crystal, symmetry, system, theory, remark, result, expt.
AuNi2Sn, #123, -, DFT-HSE06, -, lowest q = 0 optical phonon frequency ν_opt (minus sign if imaginary) 66.87 1/cm, -
NbMo3S8, #160, -, rev-vdW-DF2, -, density of states within about 0.4 eV of the Fermi energy 0.346 states/eV per atom, -
Cs2NaLiSe2, P-4m2, -, DFT-PBEsol, -, low-frequency dielectric constant 10.5, -
Ti4RuPd, #123, (001) plane strained biaxially by -2%, DFT-r2SCAN, -, atomic volume 15.2 Å3/atom, -
NbSi5C4Ge2, #156, -, SevenNet-0 (machine-learned potential), -, formation energy 0.11 eV atom⁻¹, -
Sc3RhIn2, #123, -, MACE-MPA-0 (machine-learned potential), -, Hill shear modulus 32.75 GPa; isotropic Young's modulus in the Voigt–Reuss–Hill (VRH) scheme 85.39 GPa; C11 116.5 GPa; C12 40.72 GPa; C13 64.78 GPa; C33 80.85 GPa, -
YOsH6, #166, -, DFT-PBEsol, -, "C13 69.18 GPa; C33 89.62 GPa; C44 31.98 GPa; isotropic Poisson ratio (VRH) 0.388; speed of sound (longitudinal, polycrystalline) 3.818 km s⁻¹; transverse acoustic velocity v_T in polycrystalline form 1.632 km s⁻¹", -
YIrZn, Cmcm, -, DFT-PBEsol, -, computed bandgap energy 0.00 eV, -
BSeF, #156, -, r2SCAN+D3(BJ), without LO-TO splitting, top zone-centre optical mode 1207 1/cm, -
InSiCN, P3m1, -, SCAN, -, effective mass of electrons 0.23 mₑ, -
BaSrCdF6, #44, -, r2SCAN+rVV10, doubtful: it includes the strain energy of another functional's geometry, formation energy -3.65 eV atom⁻¹, -
Zr3CuZn2, #123, -, DFT-HSE06, -, lowest q = 0 optical phonon frequency ν_opt (minus sign if imaginary) 95.49 1/cm, -
C6H4ClNO2, #1, -, HSE06+D3(BJ), -, computed bandgap energy 4.40 eV, -
ZrTi2Ni3Si3, #156, -, DFT-HSE06, -, atomic volume 14.7 Å3/atom, -
AgSn4, #68, -, mBEEF, -, atomic volume 25.2 Å3/atom, -
SnCd3STe3, #6, using the SnGe3STe3 cell parameters, MACE-MPA-0 (machine-learned potential), without LO-TO splitting, top zone-centre optical mode 207 1/cm, -
HfVI6, #162, -, DFT (LDA), not the ground state, lowest q = 0 optical phonon frequency ν_opt (minus sign if imaginary) 45.17 1/cm, -
ScZn2, #74, using the TmZn2 cell parameters, OFR2, -, density of states within about 0.4 eV of the Fermi energy 0.690 states/eV per atom, -
TiGe2, #139, -, SevenNet-0 (machine-learned potential), -, formation energy -0.34 eV atom⁻¹, -
ordered Sc0.4Ga0.2Al0.4N, #166, -, DFT-PBEsol, -, Debye temperature derived from elastic moduli 892.5 K, -
CsGaCdBr6, #149, -, DFT-r2SCAN, doubtful, orientationally averaged effective hole mass (harmonic average) 2.019 mₑ, -
TiRhPdCu, #47, -, DFT-PBEsol, -, transverse acoustic velocity v_T in polycrystalline form 3.095 km s⁻¹; Debye temperature derived from elastic moduli 432.8 K, -
ZnAl2O4 spinel, #227, "under biaxial strain of -3% in the (110) plane, other dimensions fixed", DFT-r2SCAN, -, low-frequency dielectric constant 7.7, "unstrained ZnAl2O4 (spinel, Fd-3m): static permittivity 8.5 (ceramic, microwave frequency)"
ordered BeHg0.5Zn0.5Te2, #8, -, DFT-HSE06, -, calculated density 6.102 g/cm³; average nearest-neighbor distance ⟨d_NN⟩ 2.518 Å; unit-cell edge length a 14.16 Å; unit cell dimension b 4.224 Å; unit-cell parameter c 7.335 Å; conventional-cell β 99.83 °, -
Nb2Si, #140, using the Zr2Si cell parameters, MS0, -, density of states within about 0.2 eV of the Fermi energy 0.668 states/eV per atom, -
KRbLaBiSe4, #10, -, WC, -, formation energy -1.39 eV atom⁻¹, -
SrLa2TiO6, #148, -, DFT-PBEsol, -, formation energy -3.25 eV atom⁻¹, -
ordered Ba0.875Sr0.125Si2, #6, -, DFT-r2SCAN, doubtful, low-frequency dielectric constant 17.4, -
Zr4Ta3TiGe4, I-42m, -, PET-MAD-S 1.6 (machine-learned potential), without LO-TO splitting, top zone-centre optical mode 279 1/cm, -
CsAgPbF6, #149, -, AM05, -, computed E_g (direct) 1.001 eV, -
ordered Zn0.2Cd0.8S0.2Se0.8, #44, "+3% shear, axes [100] and [010]", DFT-PBEsol, -, lowest q = 0 optical phonon frequency ν_opt (minus sign if imaginary) 33.77 1/cm, -
MgCd4ZnO6, Pm, -, PBEsol0, -, "Hill shear modulus 20.53 GPa; isotropic Young's modulus in the Voigt–Reuss–Hill (VRH) scheme 57.57 GPa; largest normal-mode wavenumber at the simulation cell's Brillouin-zone center 640.8 1/cm; formation energy referenced to the P-4m2 phases of Mg5ZnO6 and Cd5ZnO6 6.853 meV/atom; isotropic Poisson ratio (VRH) 0.402; speed of sound (longitudinal, polycrystalline) 4.995 km s⁻¹", -